Calculated properties

Ge4Sn3 (100) [No. 12], H-terminated 14.1 Å slab; DFT (LDA) (remark: doubtful: it includes the strain energy of another functional's geometry); surface formation energy with respect to the bulk and H2 molecules: 0.265 J/m²